DFT results

1T-HfS2, ruthenium interstitial defect (Ru_i) | r2SCAN+rVV10 | Bader charge of the Ru atom in charge state +2 0.70 e | Bader charge of the Ru atom in charge state +1 0.62 e | Bader charge of the Ru atom in charge state 0 0.33 e | Bader charge of the Ru atom in charge state -1 0.18 e | Bader charge of the Ru atom in charge state -2 0.06 e
rhombohedral perovskite LaAlO3, ruthenium-on-lanthanum substitution (Ru_La) | DFT (r2SCAN) (remark: this charge state isn't settled) | Bader charge of the Ru atom in charge state +3 2.11 e